Computed values

- ordered Cd0.5Zn0.5O (P3m1): SevenNet-0 (machine-learned potential) lowest zone-center optical phonon frequency (negative if imaginary) 66.62 1/cm